Ti₂AlN(0001) [P6₃/mmc] on TaO₂(100) [P4₂/mnm] by r²SCAN+rVV10 => work of interfacial separation 4.52 J/m², shortest distance across the interface 2.12 Å, work function of Ti₂AlN minus that of TaO₂ 0.63 eV
Nb₃Si₂(110) [P4/mbm] on AgGaS₂(101) [I-42d] by r²SCAN+rVV10 (remark: this method failed a lab check: work of separation) => work of interfacial separation 2.48 J/m²
TiC(100) [Fm-3m] on MgSiAs₂(101) [I-42d] by r²SCAN+rVV10 (remark: this method failed a lab check: work of separation) => work of interfacial separation 0.88 J/m²
ScAl₃C₃(0001) [P6₃/mmc] on Ta₂O₅(100) [C2/c] by r²SCAN+rVV10 => work of interfacial separation 1.47 J/m², shortest distance across the interface 2.08 Å, interface dipole Δ -1.97 eV